First-principles data

Within PBEsol, Al2BiIn8N8Sb [Pm] is found to have a density of states within about 0.4 eV of the Fermi level of 0.182 states/eV per atom. Within HLE17, Ag3Mn3Se8V [R-3m] is found to have a density of states within about 0.4 eV of the Fermi level of 0.394 states/eV per atom, a spin polarisation near the Fermi level of 89.84 % and a largest spin moment on one atom of 4.116 μB. Within r2SCAN, AgInIrMg [P-42m] is found to have a density of states within about 0.4 eV of the Fermi level of 0.334 states/eV per atom. FeTa2W [P4/mmm] (opposite spins on successive (100) layers) was studied in PBEsol, where its density of states within about 0.4 eV of the Fermi level equals 0.788 states/eV per atom, its largest spin moment on one atom equals 0.583 μB and its energy relative to the ferromagnetic start equals 29.58 meV per Fe atom. Within AM05, In9Ni5Pd [P31m] is found to have a density of states within about 0.4 eV of the Fermi level of 0.338 states/eV per atom. Within PBEsol, CaO8Pd4 [R-3m] ((0001) in-plane biaxial strain of +3%) (remark: doubtful: the average over energy may be far from the value at the Fermi level itself, and can even change the other way) is found to have a density of states within about 0.4 eV of the Fermi level of 0.722 states/eV per atom. Co6NiTa2V2 [P3m1] (-3% biaxial strain in the (0001) plane) was studied in PBEsol, where its density of states within about 0.4 eV of the Fermi level equals 0.834 states/eV per atom, its energy relative to the unstrained cell equals 34.03 meV/atom and its mean in-plane stress, positive in tension equals -15.54 GPa. CoMnV6 [Cmmm] ((010) in-plane biaxial strain of -0.75%) was studied in r2SCAN, where its density of states within about 0.4 eV of the Fermi level equals 0.833 states/eV per atom, its energy relative to the unstrained cell equals 1.949 meV/atom and its mean in-plane stress, positive in tension equals -3.465 GPa. C7Cr3Mo3N5W6 [P1] ((001) in-plane biaxial strain of +1%) was studied in r2SCAN+SOC, where its density of states within about 0.4 eV of the Fermi level equals 0.340 states/eV per atom. AsPSe8Ti2 [C2/m] ((001) in-plane biaxial strain of -1.2%) was studied in mBEEF, where its density of states within about 0.4 eV of the Fermi level equals 0.329 states/eV per atom. Within MS2, Fe2Mo [P63/mmc] (+1.5% biaxial strain in the (11-20) plane, other dimensions held) is found to have a density of states within about 0.4 eV of the Fermi level of 1.011 states/eV per atom, a spin polarisation near the Fermi level of -0.26 % and a largest spin moment on one atom of 1.609 μB. TaW4MoN6 [P-6m2] was studied in WC, where its density of states within about 0.4 eV of the Fermi level equals 0.481 states/eV per atom. Within PBEsol, Ni2ScY5Zn4 [C2/m] ((001) in-plane biaxial strain of +1%) is found to have a density of states within about 0.4 eV of the Fermi level of 0.715 states/eV per atom, an energy relative to the unstrained cell of 1.617 meV/atom and a mean in-plane stress, positive in tension of 1.353 GPa. Within HSE06, Al5Rh6Ta [Cmmm] is found to have a density of states within about 0.4 eV of the Fermi level of 0.433 states/eV per atom. Mg2MnS8Sc3 [R-3m] was studied in r2SCAN, where its density of states within about 0.4 eV of the Fermi level equals 0.142 states/eV per atom, its spin polarisation near the Fermi level equals 99.97 % and its largest spin moment on one atom equals 3.757 μB. Within WC, Pb3ZrTiRuO9 [Amm2] (+2.4% biaxial strain in the (100) plane, other dimensions held) is found to have a density of states within about 0.4 eV of the Fermi level of 0.214 states/eV per atom, a spin polarisation near the Fermi level of -40.76 % and a largest spin moment on one atom of 1.234 μB.